| Formula | Symmetry | Method | Result |
|---|---|---|---|
| Ba2Pd4Sn3Y | P-4m2, No. 115 | r²SCAN | plasma frequency ω_p 3.14 eV; Fermi-surface rms average of v_F 4.33 ×10⁵ m/s; ρ·λ 22.7 ×10⁻¹⁶ Ω m²; lowest plasma frequency ω_p 1.66 eV; largest intraband plasma frequency 3.67 eV; resistivity–mean free path product along the best axis 16.7 ×10⁻¹⁶ Ω m² |
| Pb2MgFeO6 | R3 | r2SCAN+U | plasma frequency ω_p 0.44 eV; Fermi-surface rms average of v_F 1.61 ×10⁵ m/s; ρ·λ 670 ×10⁻¹⁶ Ω m²; lowest plasma frequency ω_p 0.36 eV; largest intraband plasma frequency 0.56 eV; resistivity–mean free path product along the best axis 495 ×10⁻¹⁶ Ω m² |
| CoNTi3 | Cmcm, No. 63 | r²SCAN | plasma frequency ω_p 2.46 eV; Fermi-surface rms average of v_F 2.63 ×10⁵ m/s; ρ·λ 22.7 ×10⁻¹⁶ Ω m²; lowest plasma frequency ω_p 1.88 eV; largest intraband plasma frequency 3.28 eV; resistivity–mean free path product along the best axis 13.4 ×10⁻¹⁶ Ω m² |
| Au2Sr3Zn | Pnma, No. 62 | r²SCAN | plasma frequency ω_p 2.23 eV; Fermi-surface rms average of v_F 3.17 ×10⁵ m/s; ρ·λ 35.1 ×10⁻¹⁶ Ω m²; lowest plasma frequency ω_p 1.66 eV; largest intraband plasma frequency 3.01 eV; resistivity–mean free path product along the best axis 23.1 ×10⁻¹⁶ Ω m² |
| Al6BTa10 | P-31m, No. 162 | r²SCAN | plasma frequency ω_p 2.79 eV; Fermi-surface rms average of v_F 2.89 ×10⁵ m/s; ρ·λ 20.9 ×10⁻¹⁶ Ω m²; lowest plasma frequency ω_p 2.15 eV; largest intraband plasma frequency 3.76 eV; resistivity–mean free path product along the best axis 12.7 ×10⁻¹⁶ Ω m² |
| FSi6Sr10 | I-42m, No. 121 | r²SCAN | plasma frequency ω_p 1.34 eV; Fermi-surface rms average of v_F 2.28 ×10⁵ m/s; ρ·λ 70.7 ×10⁻¹⁶ Ω m²; lowest plasma frequency ω_p 0.44 eV; largest intraband plasma frequency 1.61 eV; resistivity–mean free path product along the best axis 49.3 ×10⁻¹⁶ Ω m² |
| InMg2Pt3 | P-3m1, No. 164 | r²SCAN | plasma frequency ω_p 6.91 eV; Fermi-surface rms average of v_F 8.92 ×10⁵ m/s; ρ·λ 9.57 ×10⁻¹⁶ Ω m²; lowest plasma frequency ω_p 6.84 eV; largest intraband plasma frequency 6.95 eV; resistivity–mean free path product along the best axis 9.47 ×10⁻¹⁶ Ω m² |
| FeOTe | Pmma, No. 51 | r2SCAN+rVV10 | plasma frequency ω_p 4.53 eV; Fermi-surface rms average of v_F 4.62 ×10⁵ m/s; ρ·λ 15.1 ×10⁻¹⁶ Ω m²; lowest plasma frequency ω_p 0.76 eV; largest intraband plasma frequency 6.35 eV; resistivity–mean free path product along the best axis 7.11 ×10⁻¹⁶ Ω m² |
| MgCrON | P4/mmm | r²SCAN | plasma frequency ω_p 1.33 eV; Fermi-surface rms average of v_F 1.69 ×10⁵ m/s; ρ·λ 52.9 ×10⁻¹⁶ Ω m²; lowest plasma frequency ω_p 0.46 eV; largest intraband plasma frequency 1.59 eV; resistivity–mean free path product along the best axis 37.7 ×10⁻¹⁶ Ω m² |
| Li3Mn3RhS8 | R-3m, No. 166 | r²SCAN | plasma frequency ω_p 2.00 eV; Fermi-surface rms average of v_F 2.91 ×10⁵ m/s; ρ·λ 38.1 ×10⁻¹⁶ Ω m²; lowest plasma frequency ω_p 1.40 eV; largest intraband plasma frequency 2.24 eV; resistivity–mean free path product along the best axis 31.3 ×10⁻¹⁶ Ω m² |
| Ga12Ho4Pd | Im-3m, No. 229 | r²SCAN | plasma frequency ω_p 3.49 eV; Fermi-surface rms average of v_F 6.47 ×10⁵ m/s; ρ·λ 28.4 ×10⁻¹⁶ Ω m² |
| MnO6TeTl | P312, No. 149 | r²SCAN | plasma frequency ω_p 1.76 eV; Fermi-surface rms average of v_F 2.58 ×10⁵ m/s; ρ·λ 47.3 ×10⁻¹⁶ Ω m²; lowest plasma frequency ω_p 1.54 eV; largest intraband plasma frequency 2.13 eV; resistivity–mean free path product along the best axis 33.2 ×10⁻¹⁶ Ω m² |
| Pd6GeSi2 | P-62m | r²SCAN | plasma frequency ω_p 4.66 eV; Fermi-surface rms average of v_F 7.91 ×10⁵ m/s; ρ·λ 18.3 ×10⁻¹⁶ Ω m²; lowest plasma frequency ω_p 4.30 eV; largest intraband plasma frequency 5.29 eV; resistivity–mean free path product along the best axis 13.9 ×10⁻¹⁶ Ω m² |
| MnNi2Zn2 | C2/m | r²SCAN | plasma frequency ω_p 6.00 eV; Fermi-surface rms average of v_F 6.46 ×10⁵ m/s; ρ·λ 9.63 ×10⁻¹⁶ Ω m²; lowest plasma frequency ω_p 5.82 eV; largest intraband plasma frequency 6.10 eV; resistivity–mean free path product along the best axis 9.07 ×10⁻¹⁶ Ω m² |
| AgMo2Pd6 | P-6m2, No. 187 | r²SCAN | plasma frequency ω_p 5.63 eV; Fermi-surface rms average of v_F 5.00 ×10⁵ m/s; ρ·λ 9.05 ×10⁻¹⁶ Ω m²; lowest plasma frequency ω_p 3.56 eV; largest intraband plasma frequency 6.42 eV; resistivity–mean free path product along the best axis 6.78 ×10⁻¹⁶ Ω m² |
| Br2Cl4CrCs2 | Fmmm, No. 69 | r2SCAN+U+rVV10 | plasma frequency ω_p 0.90 eV; Fermi-surface rms average of v_F 1.20 ×10⁵ m/s; ρ·λ 81.7 ×10⁻¹⁶ Ω m²; lowest plasma frequency ω_p 0.55 eV; largest intraband plasma frequency 1.23 eV; resistivity–mean free path product along the best axis 48.3 ×10⁻¹⁶ Ω m² |